Simulation summary

Compound & Space group & System & Functional & Cell volume per atom [Å3/atom] \\
\hline
CH$_8$N$_4$O$_4$S & P$\bar{1}$, #2 & P = 1 GPa & rVV10 & 8.3 \\
MoRu5 & Cmmm & at 3 GPa & PET-MAD-S 1.6 (machine-learned potential) & 13.8 \\